Relaxed structures from a DFT study of these cases:
- bis(1-dimethylamino-2-propoxo)nickel adsorbed on bare Ru(0001)
- the reaction Ni(dmap)2 → Ni(dmap)* + dmap* (Ni(dmap)2 = bis(1-dimethylamino-2-propoxo)nickel) on bare Ru(0001)
- the reaction Ni(dmap)2 → C10H23N2NiO2* + H* (by C-H scission; Ni(dmap)2 = bis(1-dimethylamino-2-propoxo)nickel) on bare Ru(0001)

They can include metastable forms and reference structures, such as a clean host or a free molecule. Learned potentials proposed many of the starting structures, and made any amorphous part.

A slab (C10H24N2NiO2Ru100), relaxed in r2SCAN+rVV10 with the first 50 atoms held:
139
Lattice="13.485 0 0 -6.7425 11.6784 0 0 0 30" pbc="T T F"
Ru 0 1.557 6
Ru 2.697 1.557 6
Ru 5.394 1.557 6
Ru 8.091 1.557 6
Ru 10.788 1.557 6
Ru -1.348 3.893 6
Ru 1.348 3.893 6
Ru 4.045 3.893 6
Ru 6.742 3.893 6
Ru 9.44 3.893 6
Ru -2.697 6.228 6
Ru 0 6.228 6
Ru 2.697 6.228 6
Ru 5.394 6.228 6
Ru 8.091 6.228 6
Ru -4.045 8.564 6
Ru -1.348 8.564 6
Ru 1.348 8.564 6
Ru 4.045 8.564 6
Ru 6.742 8.564 6
Ru -5.394 10.9 6
Ru -2.697 10.9 6
Ru 0 10.9 6
Ru 2.697 10.9 6
Ru 5.394 10.9 6
Ru 1.348 0.779 8.126
Ru 4.045 0.779 8.126
Ru 6.742 0.779 8.126
Ru 9.44 0.779 8.126
Ru 12.136 0.779 8.126
Ru 0 3.114 8.126
Ru 2.697 3.114 8.126
Ru 5.394 3.114 8.126
Ru 8.091 3.114 8.126
Ru 10.788 3.114 8.126
Ru -1.348 5.45 8.126
Ru 1.348 5.45 8.126
Ru 4.045 5.45 8.126
Ru 6.742 5.45 8.126
Ru 9.44 5.45 8.126
Ru -2.697 7.786 8.126
Ru 0 7.786 8.126
Ru 2.697 7.786 8.126
Ru 5.394 7.786 8.126
Ru 8.091 7.786 8.126
Ru -4.045 10.121 8.126
Ru -1.348 10.121 8.126
Ru 1.348 10.121 8.126
Ru 4.045 10.121 8.126
Ru 6.742 10.121 8.126
Ru -0.011 1.559 10.244
Ru 2.704 1.559 10.25
Ru -1.354 3.895 10.244
Ru 1.346 3.897 10.244
Ru 6.741 3.89 10.245
Ru -2.697 6.233 10.245
Ru 2.692 6.23 10.246
Ru 8.091 6.224 10.25
Ru -5.398 10.903 10.222
Ru 5.395 1.558 10.251
Ru 8.094 1.55 10.251
Ru 10.793 1.551 10.265
Ru 4.045 3.889 10.252
Ru 9.444 3.888 10.254
Ru -0.001 6.23 10.251
Ru 5.395 6.23 10.255
Ru -4.042 8.567 10.257
Ru -1.352 8.565 10.251
Ru 1.346 8.56 10.258
Ru 4.045 8.561 10.26
Ru 6.73 8.567 10.268
Ru -2.697 10.894 10.266
Ru -0.007 10.898 10.251
Ru 2.698 10.9 10.256
Ru 5.394 10.9 10.275
Ru 1.375 0.824 12.267
Ru 4.062 0.795 12.299
Ru 6.748 0.777 12.304
Ru 9.417 0.774 12.302
Ru 2.695 3.114 12.289
Ru 5.399 3.092 12.296
Ru 8.091 3.114 12.303
Ru 10.768 3.132 12.297
Ru 0.014 3.162 12.28
Ru 1.326 5.446 12.3
Ru 4.034 5.425 12.303
Ru 6.772 5.402 12.288
Ru 9.444 5.444 12.3
Ru -1.355 5.461 12.3
Ru 8.121 7.743 12.293
Ru -2.698 7.771 12.304
Ru -0.006 7.783 12.309
Ru 2.651 7.81 12.294
Ru -4.049 10.143 12.33
Ru -1.349 10.117 12.305
Ru 1.342 10.122 12.304
Ru 4.002 10.127 12.296
Ru 6.764 10.147 12.347
Ru 12.147 0.782 12.385
Ru 5.353 7.74 12.354
O -5.569 10.157 14.188
H 1.005 1.303 14.389
H 4.607 5.039 14.401
Ni 6.789 8.669 14.384
O 5.195 7.752 14.473
N 12.464 0.783 14.708
H -0.863 2.896 14.793
H 10.963 2.262 14.864
H 6.919 5.768 14.99
H 3.205 6.036 14.953
H 9.005 6.604 14.963
H 5.166 10.437 15.015
C 0.416 0.691 15.108
H 3.856 11.615 15.139
H 3.064 0.164 15.163
C 11.991 2.099 15.197
C 4.194 5.662 15.224
C -5.664 11.021 15.337
C 4.904 11.434 15.381
C 5.129 6.804 15.533
C 6.542 6.35 15.842
C 8.834 7.121 15.91
H -4.01 8.001 15.934
C -4.26 11.248 15.875
N 7.424 7.535 15.994
H -3.75 10.291 15.995
H 0.525 1.217 16.069
H 4.087 4.983 16.075
H 7.226 10.481 16.083
H 12.033 2.127 16.296
H 4.719 7.348 16.399
H 5.041 11.483 16.472
H 6.587 5.72 16.742
H 9.092 6.454 16.744
H 2.462 0.085 16.838
C 7.195 8.183 17.295
H 6.19 8.602 17.345
H 7.921 8.984 17.427
H 7.322 7.461 18.112

A slab (C10H24N2NiO2Ru100), relaxed in r2SCAN+rVV10 with the first 50 atoms held:
139
Lattice="13.485 0 0 -6.7425 11.6784 0 0 0 30" pbc="T T F"
Ru 0 1.557 6
Ru 2.697 1.557 6
Ru 5.394 1.557 6
Ru 8.091 1.557 6
Ru 10.788 1.557 6
Ru -1.348 3.893 6
Ru 1.348 3.893 6
Ru 4.045 3.893 6
Ru 6.742 3.893 6
Ru 9.44 3.893 6
Ru -2.697 6.228 6
Ru 0 6.228 6
Ru 2.697 6.228 6
Ru 5.394 6.228 6
Ru 8.091 6.228 6
Ru -4.045 8.564 6
Ru -1.348 8.564 6
Ru 1.348 8.564 6
Ru 4.045 8.564 6
Ru 6.742 8.564 6
Ru -5.394 10.9 6
Ru -2.697 10.9 6
Ru 0 10.9 6
Ru 2.697 10.9 6
Ru 5.394 10.9 6
Ru 1.348 0.779 8.126
Ru 4.045 0.779 8.126
Ru 6.742 0.779 8.126
Ru 9.44 0.779 8.126
Ru 12.136 0.779 8.126
Ru 0 3.114 8.126
Ru 2.697 3.114 8.126
Ru 5.394 3.114 8.126
Ru 8.091 3.114 8.126
Ru 10.788 3.114 8.126
Ru -1.348 5.45 8.126
Ru 1.348 5.45 8.126
Ru 4.045 5.45 8.126
Ru 6.742 5.45 8.126
Ru 9.44 5.45 8.126
Ru -2.697 7.786 8.126
Ru 0 7.786 8.126
Ru 2.697 7.786 8.126
Ru 5.394 7.786 8.126
Ru 8.091 7.786 8.126
Ru -4.045 10.121 8.126
Ru -1.348 10.121 8.126
Ru 1.348 10.121 8.126
Ru 4.045 10.121 8.126
Ru 6.742 10.121 8.126
Ru 1.351 3.894 10.249
Ru 0.001 6.23 10.25
Ru 8.092 6.221 10.234
Ru -4.043 8.563 10.241
Ru -5.397 10.9 10.25
Ru -2.687 10.902 10.235
Ru -0.004 1.558 10.252
Ru 2.694 1.561 10.257
Ru 5.393 1.56 10.255
Ru 8.087 1.557 10.251
Ru 10.787 1.559 10.257
Ru -1.348 3.895 10.254
Ru 4.044 3.894 10.25
Ru 6.74 3.891 10.256
Ru 9.439 3.888 10.256
Ru -2.691 6.234 10.256
Ru 2.696 6.227 10.25
Ru 5.391 6.23 10.251
Ru -1.35 8.561 10.26
Ru 1.343 8.562 10.257
Ru 4.043 8.567 10.253
Ru 6.736 8.565 10.252
Ru 0.004 10.902 10.254
Ru 2.699 10.898 10.253
Ru 5.391 10.898 10.261
Ru 1.352 0.811 12.294
Ru 4.057 0.786 12.294
Ru 6.741 0.775 12.303
Ru 9.43 0.781 12.301
Ru 12.111 0.801 12.299
Ru 0 3.125 12.303
Ru 2.696 3.125 12.306
Ru 5.392 3.116 12.306
Ru 8.088 3.107 12.304
Ru 10.788 3.108 12.304
Ru -1.327 5.43 12.298
Ru 1.355 5.447 12.305
Ru 6.736 5.436 12.292
Ru 9.442 5.419 12.293
Ru 4.041 5.453 12.303
Ru 0.019 7.791 12.301
Ru 2.69 7.784 12.307
Ru 5.362 7.776 12.292
Ru 8.086 7.821 12.281
Ru -4.05 10.097 12.285
Ru -1.322 10.132 12.292
Ru 1.351 10.122 12.308
Ru 4.021 10.116 12.303
Ru -2.721 7.785 12.372
Ru 6.752 10.126 12.368
H 1.134 0.362 14.419
H 9.613 5.865 14.405
H 3.293 0.263 14.507
H 7.444 6.007 14.482
O -3.217 7.844 14.469
Ni -4.733 8.959 14.486
O 7.23 10.061 14.466
H 12.131 0.284 14.683
H -1.38 5.951 14.687
H 6.099 7.068 14.96
H -2.091 10.896 14.979
C -3.394 6.598 15.118
C -6.088 11.303 15.125
C 6.965 6.514 15.328
C -2.97 11.428 15.349
C 12.802 0.188 15.549
C -2.061 6.026 15.547
H -0.57 1.179 15.994
H -2.179 5.025 15.967
H 6.628 5.749 16.043
N 7.912 7.44 15.961
N -3.906 10.474 15.959
H 4.088 0.508 16.08
H -1.582 6.681 16.281
C 9.158 6.742 16.314
C -5.16 11.151 16.324
H 5.57 11.195 16.261
H 8.946 5.747 16.733
H 1.782 0.462 16.762
H 6.379 8.565 16.823
H -2.363 9.343 16.795
H -3.813 7.324 17.08
C 7.227 7.961 17.146
C -3.216 9.933 17.133
H -5.669 10.548 17.076
H 7.894 8.573 17.745
H -3.879 9.301 17.716
H 6.856 7.141 17.778
H -2.853 10.741 17.784

A slab (C10H24N2NiO2Ru100), relaxed in r2SCAN+rVV10 with the first 50 atoms held:
139
Lattice="13.485 0 0 -6.7425 11.6784 0 0 0 30" pbc="T T F"
Ru 0 1.557 6
Ru 2.697 1.557 6
Ru 5.394 1.557 6
Ru 8.091 1.557 6
Ru 10.788 1.557 6
Ru -1.348 3.893 6
Ru 1.348 3.893 6
Ru 4.045 3.893 6
Ru 6.742 3.893 6
Ru 9.44 3.893 6
Ru -2.697 6.228 6
Ru 0 6.228 6
Ru 2.697 6.228 6
Ru 5.394 6.228 6
Ru 8.091 6.228 6
Ru -4.045 8.564 6
Ru -1.348 8.564 6
Ru 1.348 8.564 6
Ru 4.045 8.564 6
Ru 6.742 8.564 6
Ru -5.394 10.9 6
Ru -2.697 10.9 6
Ru 0 10.9 6
Ru 2.697 10.9 6
Ru 5.394 10.9 6
Ru 1.348 0.779 8.126
Ru 4.045 0.779 8.126
Ru 6.742 0.779 8.126
Ru 9.44 0.779 8.126
Ru 12.136 0.779 8.126
Ru 0 3.114 8.126
Ru 2.697 3.114 8.126
Ru 5.394 3.114 8.126
Ru 8.091 3.114 8.126
Ru 10.788 3.114 8.126
Ru -1.348 5.45 8.126
Ru 1.348 5.45 8.126
Ru 4.045 5.45 8.126
Ru 6.742 5.45 8.126
Ru 9.44 5.45 8.126
Ru -2.697 7.786 8.126
Ru 0 7.786 8.126
Ru 2.697 7.786 8.126
Ru 5.394 7.786 8.126
Ru 8.091 7.786 8.126
Ru -4.045 10.121 8.126
Ru -1.348 10.121 8.126
Ru 1.348 10.121 8.126
Ru 4.045 10.121 8.126
Ru 6.742 10.121 8.126
Ru 10.783 1.554 10.24
Ru 9.431 3.896 10.235
Ru 5.394 6.228 10.249
Ru -4.046 8.564 10.249
Ru -1.35 8.565 10.249
Ru -0.003 10.898 10.248
Ru 5.393 10.89 10.237
Ru 0.003 1.557 10.254
Ru 2.697 1.561 10.252
Ru 5.396 1.554 10.256
Ru 8.093 1.552 10.259
Ru -1.345 3.895 10.256
Ru 1.351 3.891 10.257
Ru 4.043 3.891 10.252
Ru 6.74 3.894 10.256
Ru -2.696 6.23 10.253
Ru 0.003 6.231 10.255
Ru 2.697 6.232 10.258
Ru 8.09 6.232 10.252
Ru 1.347 8.565 10.257
Ru 4.043 8.559 10.255
Ru 6.745 8.562 10.253
Ru -5.391 10.902 10.253
Ru -2.695 10.897 10.25
Ru 2.697 10.906 10.262
Ru 1.373 0.759 12.292
Ru 4.05 0.776 12.307
Ru 6.712 0.786 12.296
Ru 12.131 0.796 12.291
Ru 2.726 3.108 12.296
Ru 5.39 3.114 12.306
Ru 8.058 3.13 12.291
Ru 10.806 3.105 12.291
Ru 6.74 5.449 12.303
Ru -1.367 5.485 12.293
Ru 1.363 5.468 12.306
Ru 4.057 5.454 12.299
Ru 9.433 5.459 12.295
Ru -2.697 7.79 12.305
Ru -0.004 7.795 12.304
Ru 2.698 7.782 12.306
Ru 5.392 7.786 12.304
Ru 8.092 7.787 12.305
Ru -4.04 10.123 12.303
Ru -1.359 10.117 12.305
Ru 1.338 10.101 12.305
Ru 4.058 10.082 12.291
Ru 6.747 10.107 12.294
Ru 9.446 0.791 12.361
Ru -0.01 3.111 12.359
O 9.794 1.129 14.418
O -0.329 2.788 14.425
Ni 11.477 1.955 14.489
H 9.678 4.5 14.491
H 6.49 11.041 14.493
H 0.961 5.315 14.6
H 1.726 10.304 14.624
H -1.6 5.042 14.694
H 4.287 10.542 14.714
H 7.496 0.038 15.118
H 1.953 3.919 15.109
C 1.094 4.538 15.374
C 1.605 11.089 15.389
C 9.607 0.238 15.515
C -0.156 3.697 15.511
C 9.657 4.297 15.568
C 6.53 11.28 15.561
H 0.616 0.298 15.71
C -1.41 4.541 15.658
C 4.11 11.06 15.67
H 8.834 3.604 15.754
N 12.016 0.239 15.961
N 10.922 3.677 15.969
H 9.476 5.238 16.106
H 6.716 10.357 16.127
H 1.31 5.061 16.309
H 1.383 10.582 16.332
H 9.504 0.878 16.407
H -0.044 3.071 16.411
H -1.288 5.327 16.418
H 3.984 10.288 16.444
C 12.091 0.471 17.406
C 10.859 3.47 17.419
H -0.588 1.172 17.625
H 10.06 2.767 17.656
H 11.154 0.872 17.782
H -1.684 3.082 17.796
H 10.644 4.42 17.93
H 5.56 11.207 17.933

A slab (C10H24N2NiO2Ru100), relaxed in r2SCAN+rVV10 with the first 50 atoms held:
139
Lattice="13.485 0 0 -6.7425 11.6784 0 0 0 30" pbc="T T F"
Ru 0 1.557 6
Ru 2.697 1.557 6
Ru 5.394 1.557 6
Ru 8.091 1.557 6
Ru 10.788 1.557 6
Ru -1.348 3.893 6
Ru 1.348 3.893 6
Ru 4.045 3.893 6
Ru 6.742 3.893 6
Ru 9.44 3.893 6
Ru -2.697 6.228 6
Ru 0 6.228 6
Ru 2.697 6.228 6
Ru 5.394 6.228 6
Ru 8.091 6.228 6
Ru -4.045 8.564 6
Ru -1.348 8.564 6
Ru 1.348 8.564 6
Ru 4.045 8.564 6
Ru 6.742 8.564 6
Ru -5.394 10.9 6
Ru -2.697 10.9 6
Ru 0 10.9 6
Ru 2.697 10.9 6
Ru 5.394 10.9 6
Ru 1.348 0.779 8.126
Ru 4.045 0.779 8.126
Ru 6.742 0.779 8.126
Ru 9.44 0.779 8.126
Ru 12.136 0.779 8.126
Ru 0 3.114 8.126
Ru 2.697 3.114 8.126
Ru 5.394 3.114 8.126
Ru 8.091 3.114 8.126
Ru 10.788 3.114 8.126
Ru -1.348 5.45 8.126
Ru 1.348 5.45 8.126
Ru 4.045 5.45 8.126
Ru 6.742 5.45 8.126
Ru 9.44 5.45 8.126
Ru -2.697 7.786 8.126
Ru 0 7.786 8.126
Ru 2.697 7.786 8.126
Ru 5.394 7.786 8.126
Ru 8.091 7.786 8.126
Ru -4.045 10.121 8.126
Ru -1.348 10.121 8.126
Ru 1.348 10.121 8.126
Ru 4.045 10.121 8.126
Ru 6.742 10.121 8.126
Ru 5.392 1.56 10.25
Ru 8.086 1.56 10.248
Ru 4.043 3.893 10.243
Ru 6.739 3.892 10.244
Ru 9.437 3.884 10.237
Ru 1.345 8.562 10.243
Ru 4.048 8.565 10.25
Ru -5.394 10.9 10.249
Ru -0.004 10.903 10.241
Ru 5.394 10.898 10.245
Ru 0 1.559 10.255
Ru 2.696 1.559 10.251
Ru 10.787 1.557 10.255
Ru -1.346 3.904 10.255
Ru 1.345 3.893 10.256
Ru -2.689 6.232 10.256
Ru -0.015 6.23 10.292
Ru 2.692 6.231 10.258
Ru 5.39 6.227 10.251
Ru 8.081 6.231 10.25
Ru -4.043 8.564 10.255
Ru -1.346 8.555 10.26
Ru 6.746 8.565 10.251
Ru -2.697 10.902 10.258
Ru 2.697 10.902 10.255
Ru 1.35 0.781 12.304
Ru 4.044 0.786 12.306
Ru 6.737 0.787 12.298
Ru 9.435 0.788 12.302
Ru 12.131 0.777 12.301
Ru 0.002 3.074 12.298
Ru 2.703 3.102 12.297
Ru 5.389 3.119 12.303
Ru 8.078 3.099 12.296
Ru 10.792 3.069 12.283
Ru 1.366 5.426 12.321
Ru 4.058 5.449 12.293
Ru 6.722 5.45 12.299
Ru 9.388 5.437 12.275
Ru -2.683 7.801 12.321
Ru 2.741 7.808 12.291
Ru 5.401 7.783 12.304
Ru 8.075 7.795 12.294
Ru -4.051 10.127 12.3
Ru 4.06 10.126 12.294
Ru 6.745 10.121 12.301
Ru -1.375 10.16 12.292
Ru 1.365 10.151 12.282
Ru -1.438 5.407 12.414
Ru 0.02 7.855 12.38
H 9.452 5.118 14.213
H 1.877 5.996 14.27
O 0.073 8.377 14.439
O -1.948 5.319 14.501
H 2.121 8.036 14.531
Ni -1.034 6.9 14.579
H -4.013 7.321 14.622
H 1.067 4.448 14.774
H -2.858 9.228 14.834
H 1.721 10.445 14.788
C 10.222 5.357 15.021
C 1.545 5.367 15.122
C 1.287 8.371 15.192
H 10.224 3.268 15.473
C -3.647 6.764 15.493
H 2.471 5.1 15.655
C 1.601 9.777 15.652
C -2.737 8.975 15.89
C 10.042 4.21 15.998
N 0.616 6.119 15.958
N -2.501 7.528 16.032
H 9.015 6.718 16.222
H 2.538 9.806 16.213
H -1.873 9.517 16.275
H 0.789 10.169 16.269
H 9.022 4.195 16.387
C 1.179 7.41 16.366
H -3.637 9.281 16.439
H 10.745 4.278 16.83
H -0.283 4.42 16.777
H 2.171 7.289 16.831
C 0.308 5.274 17.112
H 0.509 7.842 17.115
C -2.355 7.235 17.462
H 1.229 4.901 17.583
H -2.264 6.165 17.618
H -0.251 5.833 17.856
H -1.477 7.741 17.863
H -3.238 7.593 18.009

A slab (C10H24N2NiO2Ru100), relaxed in r2SCAN+rVV10 with the first 50 atoms held:
139
Lattice="13.485 0 0 -6.7425 11.6784 0 0 0 30" pbc="T T F"
Ru 0 1.557 6
Ru 2.697 1.557 6
Ru 5.394 1.557 6
Ru 8.091 1.557 6
Ru 10.788 1.557 6
Ru -1.348 3.893 6
Ru 1.348 3.893 6
Ru 4.045 3.893 6
Ru 6.742 3.893 6
Ru 9.44 3.893 6
Ru -2.697 6.228 6
Ru 0 6.228 6
Ru 2.697 6.228 6
Ru 5.394 6.228 6
Ru 8.091 6.228 6
Ru -4.045 8.564 6
Ru -1.348 8.564 6
Ru 1.348 8.564 6
Ru 4.045 8.564 6
Ru 6.742 8.564 6
Ru -5.394 10.9 6
Ru -2.697 10.9 6
Ru 0 10.9 6
Ru 2.697 10.9 6
Ru 5.394 10.9 6
Ru 1.348 0.779 8.126
Ru 4.045 0.779 8.126
Ru 6.742 0.779 8.126
Ru 9.44 0.779 8.126
Ru 12.136 0.779 8.126
Ru 0 3.114 8.126
Ru 2.697 3.114 8.126
Ru 5.394 3.114 8.126
Ru 8.091 3.114 8.126
Ru 10.788 3.114 8.126
Ru -1.348 5.45 8.126
Ru 1.348 5.45 8.126
Ru 4.045 5.45 8.126
Ru 6.742 5.45 8.126
Ru 9.44 5.45 8.126
Ru -2.697 7.786 8.126
Ru 0 7.786 8.126
Ru 2.697 7.786 8.126
Ru 5.394 7.786 8.126
Ru 8.091 7.786 8.126
Ru -4.045 10.121 8.126
Ru -1.348 10.121 8.126
Ru 1.348 10.121 8.126
Ru 4.045 10.121 8.126
Ru 6.742 10.121 8.126
Ru 8.083 1.56 10.236
Ru 4.046 3.891 10.249
Ru -2.698 6.23 10.249
Ru 8.09 6.229 10.249
Ru -4.044 8.561 10.25
Ru -1.352 8.563 10.249
Ru 4.045 8.554 10.237
Ru 2.692 10.897 10.239
Ru 0.002 1.555 10.258
Ru 2.694 1.555 10.252
Ru 5.392 1.559 10.255
Ru 10.791 1.559 10.256
Ru -1.346 3.896 10.255
Ru 1.349 3.896 10.259
Ru 6.741 3.896 10.252
Ru 9.44 3.894 10.253
Ru -0.001 6.229 10.257
Ru 2.694 6.224 10.255
Ru 5.397 6.227 10.253
Ru 1.348 8.57 10.262
Ru 6.746 8.566 10.253
Ru -5.394 10.904 10.252
Ru -2.694 10.897 10.256
Ru 0.002 10.895 10.259
Ru 5.396 10.9 10.254
Ru 1.378 0.771 12.296
Ru 4.041 0.777 12.307
Ru 6.71 0.795 12.291
Ru 9.457 0.769 12.291
Ru 0.015 3.132 12.307
Ru 2.709 3.118 12.299
Ru 5.392 3.114 12.303
Ru 8.084 3.124 12.295
Ru 10.768 3.15 12.293
Ru 1.35 5.447 12.306
Ru -1.354 5.46 12.304
Ru 4.044 5.451 12.304
Ru 6.742 5.45 12.304
Ru 9.441 5.454 12.305
Ru 2.71 7.746 12.291
Ru -2.707 7.781 12.304
Ru -0.009 7.766 12.307
Ru 5.398 7.77 12.294
Ru 8.097 7.788 12.303
Ru -4.042 10.119 12.307
Ru -1.379 10.129 12.296
Ru 4.039 10.14 12.292
Ru 6.768 10.102 12.291
Ru 12.126 0.774 12.358
Ru 1.356 10.134 12.361
O 11.807 0.461 14.426
O 1.708 10.466 14.418
H 8.313 2.152 14.492
H 5.172 8.743 14.493
Ni 3.387 11.3 14.489
H -0.41 2.995 14.572
H 0.407 7.953 14.605
H 10.518 2.709 14.685
H 2.967 8.212 14.708
H 0.597 1.616 15.1
H -0.582 9.348 15.119
C -0.268 2.23 15.356
C 0.278 8.729 15.381
C 11.975 1.38 15.504
C 1.528 9.568 15.512
C 8.298 1.955 15.57
C 5.202 8.973 15.563
C 10.715 2.214 15.65
C 2.783 8.726 15.666
H 6.022 9.675 15.726
H 7.48 1.258 15.764
N 9.569 1.345 15.969
N 3.936 9.595 15.96
H 8.114 2.898 16.104
H 5.392 8.046 16.122
H -0.057 2.77 16.283
H 0.065 8.207 16.317
H 12.096 0.761 16.409
H 10.834 3.006 16.405
H 2.665 7.951 16.437
H 1.416 10.204 16.407
C 9.512 1.142 17.42
C 4.005 9.825 17.406
H 4.8 10.537 17.628
H 8.718 0.435 17.662
H 10.458 0.762 17.795
H 3.062 10.212 17.781
H 9.293 2.092 17.928
H 4.229 8.885 17.931

A slab (C10H24N2NiO2Ru100), relaxed in r2SCAN+rVV10 with the first 50 atoms held:
139
Lattice="13.485 0 0 -6.7425 11.6784 0 0 0 30" pbc="T T F"
Ru 0 1.557 6
Ru 2.697 1.557 6
Ru 5.394 1.557 6
Ru 8.091 1.557 6
Ru 10.788 1.557 6
Ru -1.348 3.893 6
Ru 1.348 3.893 6
Ru 4.045 3.893 6
Ru 6.742 3.893 6
Ru 9.44 3.893 6
Ru -2.697 6.228 6
Ru 0 6.228 6
Ru 2.697 6.228 6
Ru 5.394 6.228 6
Ru 8.091 6.228 6
Ru -4.045 8.564 6
Ru -1.348 8.564 6
Ru 1.348 8.564 6
Ru 4.045 8.564 6
Ru 6.742 8.564 6
Ru -5.394 10.9 6
Ru -2.697 10.9 6
Ru 0 10.9 6
Ru 2.697 10.9 6
Ru 5.394 10.9 6
Ru 1.348 0.779 8.126
Ru 4.045 0.779 8.126
Ru 6.742 0.779 8.126
Ru 9.44 0.779 8.126
Ru 12.136 0.779 8.126
Ru 0 3.114 8.126
Ru 2.697 3.114 8.126
Ru 5.394 3.114 8.126
Ru 8.091 3.114 8.126
Ru 10.788 3.114 8.126
Ru -1.348 5.45 8.126
Ru 1.348 5.45 8.126
Ru 4.045 5.45 8.126
Ru 6.742 5.45 8.126
Ru 9.44 5.45 8.126
Ru -2.697 7.786 8.126
Ru 0 7.786 8.126
Ru 2.697 7.786 8.126
Ru 5.394 7.786 8.126
Ru 8.091 7.786 8.126
Ru -4.045 10.121 8.126
Ru -1.348 10.121 8.126
Ru 1.348 10.121 8.126
Ru 4.045 10.121 8.126
Ru 6.742 10.121 8.126
Ru 0.005 1.563 10.235
Ru 8.082 1.563 10.237
Ru 10.787 1.563 10.241
Ru 4.044 3.893 10.249
Ru -2.698 6.232 10.247
Ru -4.045 8.564 10.249
Ru -2.697 10.901 10.25
Ru 2.699 1.556 10.253
Ru 5.389 1.557 10.253
Ru -1.354 3.893 10.26
Ru 1.35 3.894 10.256
Ru 6.739 3.897 10.255
Ru 9.444 3.891 10.263
Ru -0.004 6.228 10.257
Ru 2.694 6.23 10.252
Ru 5.395 6.227 10.258
Ru 8.092 6.229 10.256
Ru -1.352 8.564 10.251
Ru 1.35 8.562 10.253
Ru 4.042 8.563 10.258
Ru 6.742 8.56 10.254
Ru -5.393 10.899 10.253
Ru -0.001 10.896 10.253
Ru 2.696 10.897 10.254
Ru 5.393 10.897 10.256
Ru 1.358 0.78 12.294
Ru 4.044 0.779 12.304
Ru 6.728 0.781 12.293
Ru 9.456 0.774 12.292
Ru 12.117 0.766 12.293
Ru 0.029 3.132 12.291
Ru 2.695 3.115 12.303
Ru 5.393 3.116 12.304
Ru 8.05 3.124 12.292
Ru 4.042 5.437 12.298
Ru 6.74 5.449 12.307
Ru -1.331 5.471 12.296
Ru 1.346 5.453 12.307
Ru 9.424 5.469 12.305
Ru -2.699 7.795 12.304
Ru -0.005 7.783 12.306
Ru 2.674 7.763 12.296
Ru 5.4 7.763 12.307
Ru 8.101 7.785 12.304
Ru -4.044 10.117 12.304
Ru -1.351 10.115 12.304
Ru 1.318 10.109 12.291
Ru 6.783 10.12 12.292
Ru 10.791 3.104 12.364
Ru 4.048 10.13 12.358
O 10.894 2.616 14.419
O 3.939 10.551 14.428
H 7.646 0.509 14.495
Ni 10.778 0.747 14.489
H 0.372 1.103 14.503
H 9.395 5.006 14.648
H 5.54 8.203 14.564
H 8.314 2.67 14.738
H 6.531 10.583 14.672
H 3.84 7.998 15.085
H -2.391 5.148 15.166
C 4.798 8.451 15.345
C 10.125 4.714 15.42
C 10.222 3.21 15.528
C 4.666 9.95 15.499
C 7.857 0.337 15.556
C 0.223 1.197 15.585
C 6.012 10.638 15.644
C 8.864 2.549 15.684
H 1.315 10.95 15.682
H 0.015 2.248 15.795
N 9.039 1.109 15.945
N 12.564 0.378 15.991
H 6.974 0.62 16.146
H 1.145 0.894 16.101
H 5.162 8 16.272
H 10.837 2.972 16.412
H 9.782 5.143 16.365
H 4.073 10.143 16.409
H 6.651 10.131 16.382
H 8.266 3.024 16.476
C 12.445 0.498 17.447
C 9.234 0.902 17.383
H 2.704 11.529 17.577
H 12.225 1.531 17.717
H 10.056 1.509 17.751
H 4.916 11.531 17.828
H -0.093 0.213 17.929
H 8.324 1.176 17.935
